First-principles data

With DFT-HSE06, we obtain for FrScSe2 in P63/mmc a V/N of 29.9 Å3/atom.
Calculations on Ba2ZnSi in R3m with DFT (LDA) yield an E_f of -0.30 eV/atom.